crystal & space group & system & theory & remark & result \\
\hline
OH-covered a-InGaZnO$_4$ with 6.9 OH sites per nm² & - & reaction O-SiH(NMe2)2* + H2O → O-SiH(NMe2)(OH)* + HNMe2 (co-reactant's ligand exchange; following O-H* + SiH(NMe2)3 → O-SiH(NMe2)2* + HNMe2; the grafted Si is bonded to one O of the surface), slab area 1.16 nm² per cell & r2SCAN+rVV10 & this method missed its lab check on barriers; a higher saddle may lie on the way; one patch of a glass that a learned potential made & activation barrier (from the adsorbed state) 0.82 eV; transition-state energy (relative to the separated reactants) 0.02 eV; reverse barrier (from the adsorbed products) 1.52 eV; overall barrier (largest rise from any state to a later one, desorption included) 1.12 eV \\
elementary step SiCl$_3$N(CH$_3$)$_2$* → SiCl$_2$N(CH$_3$)$_2$* + Cl* at the Si/Ti-terminated (0001) surface of Ti$_5$Si$_3$ & - & - & harmonic transition-state theory on RPBE//rev-vdW-DF2 & the program warned about an electronic state; the saddle is mainly another motion than the bond's breaking & log10 of the backward rate constant in s⁻¹ (300 °C, per site at unit coverages) -17.5; log10 of the reaction probability per collision from the gas (300 °C) -10.1 \\
cubic ZrN & Fm-3m & under (110)[001] shear, all other stress components relaxed & DFT (r2SCAN) & this method missed its lab check; in r2SCAN an instability sets in before the peak & ideal shear strength (first peak of the true stress) 51.7 GPa; ratio of the ideal strength to the shear modulus 0.409 \\
clean (110) surface of GaAs & - & C atom (bonded to 3 H and N; one of 6 alike) of intact adsorbed ZrCp(NMe2)3, adsorbed at a surface density of 0.74 × 10¹⁴ per cm² & HSE06 ΔSCF on r2SCAN+rVV10 geometries & its lab check passed, but had no case like this & core-level C 1s binding energy (from the vacuum level of the adsorbate-free surface, calibrated to one measured line) 290.59 eV \\
Al$_2$O$_3$(0001) (α phase, clean surface) & - & ordered monolayer of the carboxylic acid C7H5F9O2 (R-COOH → RCOO* + H*, R = 1H,1H,2H,2H-perfluorohexyl, H* on a surface anion), 2.04 molecules per square nanometre, with 2 in the computational cell & rev-vdW-DF2 & this kind of calculation missed its lab check; includes a rearrangement of the surface; a surface atom has sunk, which raises the work function, and another form may be as low & monolayer thickness (from the uncoated surface's top atom to the molecules', not counting H) 7.0 Å \\
acid hydrolysis of the Ge-H bond of GeH(SiH$_3$)$_2$-H (a cluster model of SiGe) with H$_3$O⁺ in aqueous solution & - & reactants plus 3 explicit H2O, etchant conc. 1 M, direct non-adduct route & ωB97M-V/C-PCM//B3LYP-D4 & this method missed its lab check & Gibbs energy of the reactant complex relative to the separated reactants (25 °C) 44.8 kJ/mol; Gibbs energy of the transition state relative to the separated reactants (Ge-O forms, Ge-H breaks and 2 H transfers, 25 °C) 148.9 kJ/mol; Gibbs energy of the product complex relative to the separated reactants (25 °C) 35.9 kJ/mol \\
anatase TiO$_2$ & I4$_1$/amd & ruthenium at an interstitial site (Ru$_{i}$), in the energetically most favorable arrangement on its migration route & DFT (r2SCAN) & not checked against measurements & lowest principal value of the elastic dipole (positive if it expands the crystal) (charge +2, Fermi level at the valence band top) 8.2 eV; middle principal value of the elastic dipole (positive if it expands the crystal) (charge +2, Fermi level at the valence band top) 16.0 eV; highest principal value of the elastic dipole (positive if it expands the crystal) (charge +2, Fermi level at the valence band top) 16.1 eV \\
amorphous indium-gallium oxide (3:1 In:Ga) & - & In atom (with a share of the trapped electrons; neighbours O at 2.09, 2.15, 2.16 and 2.27 Å; nearest metal In at 2.87 Å; 1.8 Å from the defect) at an O vacancy (charge 0; the missing O was bonded to 3 In and 1 Ga; nearest metals In at 1.8 Å, In at 2.0 Å, Ga at 2.1 Å, In at 2.7 Å and Ga at 3.7 Å) & r2SCAN ΔSCF & not checked against measurements; a learned potential made the glass; it may ionize in a larger cell & core-level In 3d binding-energy shift (relative to its element's mean in the defect-free film) -0.51 eV \\
monoclinic B$_4$C & Cm & phosphorus at an interstitial site (P$_{i}$) & G0W0@r2SCAN + r2SCAN relaxation energies & a lower state may be missing; the host's gap may be too narrow; not converged with the cell's size; not checked against measurements & transition level above valence band (+1/0) 1.28 eV \\
GeSe (amorphous) & - & reaction Ge-Se + H2O → Ge-OH + H-Se of one molecule with one Ge-Se bond, at a typical bond of length 2.37 Å, where the Ge under attack has 2 Se and 2 Ge neighbors and the departing Se has 2 Ge, at 107° to the bond & rev-vdW-DF2 on r2SCAN+rVV10 geometries & the same calculation in r2SCAN+rVV10 missed its lab check on reaction energies; a learned potential made the glass & reaction energy (from the free gas and the empty glass, negative if favourable) 1.00 eV \\
amorphous indium gallium zinc oxide with an atomic ratio of In:Ga:Zn = 5:1:3 & - & O atom (bonded to 3 In; 3.19 Å from the defect) at an O vacancy holding two H (charge 0; as two H on metals; the missing O was bonded to 2 In, 1 Ga and 1 Zn; nearest metals Zn at 2.1 Å, Ga at 2.1 Å, In at 2.2 Å, In at 2.3 Å and In at 3.4 Å) & DFT (r2SCAN) & not checked against measurements; a learned potential made the glass; with the core hole its sign may differ & initial-state O 1s binding-energy shift (relative to its element's mean in the defect-free film) -0.19 eV; initial-state O 1s binding-energy shift (relative to the same atom without the defect) -0.07 eV \\
Sc(MeCp)3 adsorbed on Sc/Si-terminated ScSi(010) (axes c < a < b) & - & - & detailed balance with unit sticking on optB88-vdW//rev-vdW-DF2 & the same calculation in rev-vdW-DF2 missed its lab check on binding energies; an adsorbed state has a lower form, perhaps behind a barrier & log10 of the desorption rate constant in s⁻¹ (200 °C) -2.0; log10 of the desorption rate constant in s⁻¹ (300 °C) 1.8; log10 of the desorption rate constant in s⁻¹ (400 °C) 4.5 \\
ferroelectric Pca2_1 Hf$_{0.5}$Zr$_{0.5}$O$_2$(001) film sandwiched between Ta-terminated TaN(111) electrodes under short-circuit conditions & - & 8 cation planes thick, ordered alloy, rock-salt TaN strained to fit the film, abrupt single-domain model, polarization counted from cubic fluorite, with 1/2 O removed and 1/2 F added for each outermost cation at its top interface, polarized away from the top interface, planes counted from the interface that the polarization points away from & r2SCAN+rVV10 & not checked against measurements & density of states at the Fermi level in cation plane 1 0.17 per eV per cation; density of states at the Fermi level in cation plane 2 0.012 per eV per cation; density of states at the Fermi level in cation plane 3 0.00054 per eV per cation; density of states at the Fermi level in cation plane 4 6e-05 per eV per cation; density of states at the Fermi level in cation plane 5 5.3e-05 per eV per cation; density of states at the Fermi level in cation plane 6 0.00071 per eV per cation \\
cation-deficient rocksalt ZnO with 4.17% Y and 2.08% compensating vacancies on the cation sublattice & - & 0 GPa, Zn$_{45}$Y$_2$O$_{48}$ quasirandom supercell, single configuration & r2SCAN+rVV10 & - & volume per cation site 19.60 Å³ \\
the aqueous equilibrium [Ce(C2H7O7P2)(H2O)6]²⁺ ⇌ [Ce(C2H6O7P2)(H2O)6]⁺ + H⁺ & - & ligand, in any protonation state: 1-hydroxyethane-1,1-diphosphonate & ωB97M-V/C-PCM//B3LYP-D4 with no outer waters and a literature proton hydration energy & the same calculation in ωB97M-V/SMD missed its lab check & pKa at 25 °C -5.0 \\
Co substituting for Si at the Σ11 (113)[1-10] symmetric tilt grain boundary in fluorite NiSi2 & - & one solute atom per 0.72 nm² & DFT (r2SCAN) & not checked against measurements; the cut leaves faces that lie above the crystal's plain ones & Rice-Wang change in the work of separation per solute atom (negative if embrittling) (solute left where the cleavage finds it) 1.65 eV; change in the work of separation per area (solute left where the cleavage finds it) 0.37 J/m²; free-surface segregation energy from a substitutional site in bulk NiSi2 (negative if bound) (solute left where the cleavage finds it) 1.29 eV \\